Formula & Space group & Theory & Remark & Enthalpy of mixing ΔH_mix from the C2/m end members Cu₂S and Ag₂S [meV/atom] \\
\hline
CuAgS & C2/m & r2SCAN+D3(BJ) & doubtful: the cell and its end members may not have kept one structure & 11.44 \\